DFT results

DFT-r2SCAN gives an Au atom occupying a Ni lattice site in NiCo2O4 (I41/amd, tetragonal) (on 1 of 4 sublattice sites) a density of states within about 0.4 eV of the Fermi level of 0.358 states/eV per atom, a spin polarisation near the Fermi level of -48.04 %, a net spin moment of the cell of 6.999 μB and a largest spin moment on one atom of 1.619 μB.
OFR2 gives Mg4Au3Cu (R-3m, rhombohedral) a density of states within about 0.4 eV of the Fermi level of 0.289 states/eV per atom.
DFT-PBEsol gives Pt substituting for Au in Y3Au2Al3 (P-62m) (25% Pt) a density of states within about 0.4 eV of the Fermi level of 0.649 states/eV per atom.
r2SCAN+SOC predicts that a neutral Ru-on-vanadium antisite (site 1 of 2) in V2Ru3Ir3 (Pm, monoclinic) (calculated in a cell of 32 atoms) has a density of states within about 0.4 eV of the Fermi level of 0.812 states/eV per atom.
TM predicts that Nb3GaC2 (P63/mmc, hexagonal) has a density of states within about 0.4 eV of the Fermi level of 0.303 states/eV per atom.
AM05 gives a Pb atom occupying a Sn lattice site in Mn3SnGe2 (P6/mmm, hexagonal) (on 1 of 6 sublattice sites) a density of states within about 0.4 eV of the Fermi level of 0.606 states/eV per atom, a spin polarisation near the Fermi level of -15.81 %, a net spin moment of the cell of 35.08 μB and a largest spin moment on one atom of 2.135 μB.
DFT (LDA) predicts that Sr5RhAg2 (P-1, triclinic) has a density of states within about 0.4 eV of the Fermi level of 0.624 states/eV per atom.
optB88-vdW predicts that a neutral Pt vacancy (next to 3 Ge, 4 Pt and 2 Si) in Pt6Ge3Si (C2/m, monoclinic) (calculated in a cell of 30 atoms) has a density of states within about 0.4 eV of the Fermi level of 0.358 states/eV per atom.
BEEF-vdW gives Ag substituting for Ni in LaNiO2 (P4/mmm) (1 in 8) a density of states within about 0.4 eV of the Fermi level of 0.288 states/eV per atom, a spin polarisation near the Fermi level of 0.97 %, a net spin moment of the cell of 2.207 μB and a largest spin moment on one atom of 0.683 μB.
DFT-r2SCAN predicts that a neutral vanadium vacancy in Zr2VCo3 (R-3m, rhombohedral) (calculated in a cell of 24 atoms) has a density of states within about 0.4 eV of the Fermi level of 0.886 states/eV per atom.
mBEEF gives an I atom occupying a Te lattice site in CuSbTe (P213, cubic) (on 1 of 8 sublattice sites) a density of states within about 0.4 eV of the Fermi level of 0.523 states/eV per atom.
mBEEF predicts that SnSi7GeC (Cm, monoclinic) has a density of states within about 0.4 eV of the Fermi level of 0.080 states/eV per atom.
DFT-r2SCAN predicts that a neutral Nb vacancy (site 3 of 3) in Nb7Rh (R-3m, rhombohedral) (calculated in a cell of 32 atoms) has a density of states within about 0.4 eV of the Fermi level of 0.902 states/eV per atom.
DFT-HSE06 predicts that an Au atom occupying a Cr lattice site in L12 CrPt3 (Pm-3m, cubic) (with 12.5% gold) has a density of states within about 0.4 eV of the Fermi level of 0.762 states/eV per atom, a spin polarisation near the Fermi level of 27.81 %, a net spin moment of the cell of 22.78 μB and a largest spin moment on one atom of 3.389 μB.
r2SCAN+D3(BJ) predicts that an As atom occupying a Si lattice site (4-fold site) in Ba2MgAu4Si3 (P-4m2, tetragonal) (on 1 of 12 sublattice sites) has a density of states within about 0.4 eV of the Fermi level of 0.398 states/eV per atom.
DFT-r2SCAN gives a Li atom occupying a vanadium lattice site in Cu3Au-type VIr3 (on 1 of 8 sublattice sites) a density of states within about 0.4 eV of the Fermi level of 0.599 states/eV per atom.
HISS predicts that BaPdSn (P213, cubic) has a density of states within about 0.4 eV of the Fermi level of 0.254 states/eV per atom.
GAM gives neutral B in an interstitial position in CoNi7 (Fm-3m, cubic) (calculated in a cell of 32 atoms) a density of states within about 0.4 eV of the Fermi level of 1.350 states/eV per atom, a spin polarisation near the Fermi level of -76.32 %, a net spin moment of the cell of 23.67 μB and a largest spin moment on one atom of 1.896 μB.
DFT-PBEsol predicts that a Bi atom occupying a Te lattice site (3-fold site) in Cr4VTe8 (P-3m1, trigonal) (on 1 of 16 sublattice sites) has a density of states within about 0.4 eV of the Fermi level of 0.640 states/eV per atom, a spin polarisation near the Fermi level of 56.75 % and a largest spin moment on one atom of 2.939 μB.
DFT-PBEsol predicts that a Si atom occupying a N lattice site (site 3 of 3) in Ga8N3P3Sb2 (P1, triclinic) (on 1 of 6 sublattice sites) has a density of states within about 0.4 eV of the Fermi level of 0.137 states/eV per atom.
GFN1-xTB (tight binding) predicts that a neutral Si-on-Ge antisite (site 1 of 4) in GeSiC (P1, triclinic) (calculated in a cell of 48 atoms) has a density of states within about 0.4 eV of the Fermi level of 0.150 states/eV per atom.
v2-sregTM gives a neutral N vacancy (next to 1 Nb, 1 Ta and 4 Ti) in TiTaNb2N4 (P4mm, tetragonal) (calculated in a cell of 32 atoms) a density of states within about 0.4 eV of the Fermi level of 0.461 states/eV per atom.
DFT-HSE06 predicts that a neutral Si vacancy in Ba3Ga2Si2 (Immm, orthorhombic) (calculated in a cell of 35 atoms) has a density of states within about 0.4 eV of the Fermi level of 0.384 states/eV per atom.
DFT-r2SCAN predicts that a neutral Nb-on-Ta antisite (site 2 of 4) in Ta4NbWP6 (Imm2, orthorhombic) (calculated in a cell of 36 atoms) has a density of states within about 0.4 eV of the Fermi level of 0.229 states/eV per atom.
DFT-r2SCAN predicts that InAu (Pm-3m) has a density of states within about 0.4 eV of the Fermi level of 0.382 states/eV per atom and an energy of mixing from Au and In in the Im-3m structure of -134.5 meV/atom.
mBEEF gives Ca4IrCu (C2/c, monoclinic) a density of states within about 0.4 eV of the Fermi level of 0.520 states/eV per atom.
vdW-DF-cx gives Pd2CuSn (P4/mmm) a density of states within about 0.4 eV of the Fermi level of 0.409 states/eV per atom.
r2SCAN+SOC gives a Si atom occupying an As lattice site (4-fold site) in LaIrRhAs2 (Cmme, orthorhombic) (on 1 of 12 sublattice sites) a density of states within about 0.4 eV of the Fermi level of 0.562 states/eV per atom.
DFT-PBEsol gives a neutral Ni vacancy (12-fold site) in HfTiNi2Si2 (Pmn21, orthorhombic) (calculated in a cell of 24 atoms) a density of states within about 0.4 eV of the Fermi level of 0.560 states/eV per atom.
optB86b-vdW predicts that RhPtGe (F-43m, cubic) has a density of states within about 0.4 eV of the Fermi level of 0.391 states/eV per atom.
DFT-PBEsol gives Mn2Co3Ge (P-3m1) a density of states within about 0.4 eV of the Fermi level of 0.516 states/eV per atom, a spin polarisation near the Fermi level of 78.57 %, a shear modulus (Hill average) of 108.1 GPa, a Young's modulus (Hill average) of 279.9 GPa, an elastic constant C11 of 399.8 GPa and an elastic constant C12 of 157.2 GPa.
r2SCAN+SOC gives Pt2Zn3Ge2 (P63/mmc, hexagonal) a density of states within about 0.4 eV of the Fermi level of 0.270 states/eV per atom.